Computed values

r2SCAN+rVV10 run on organosilicate glass (SiCOH) with two methyl groups to three Si (modelled as Si27C18O45H54), reaction Si-CH3 + H2 → Si-H + CH4 of one molecule with one Si-CH3 bond, at one 1.84 Å bond picked for a low product, with the attacked Si bonded to 3 O and 1 C, and the leaving C to 3 H and 1 Si at angles of 107°, 112° and 113° to the bond, at the transition state (remark: the glass is a bond-switching model; other bonds change too) finished: imaginary frequency ω_i of the unstable mode in an otherwise rigid glass = 1187 cm-1, interatomic distance from the attacked Si center to the leaving-group C = 2.15 Å, r(Si_attacked–H_mol) for the molecule's attacking atom = 1.69 Å, H–H separation between the attacking and transferring atoms of the molecule = 1.15 Å, distance of the transferred hydrogen atom from the leaving carbon atom = 1.33 Å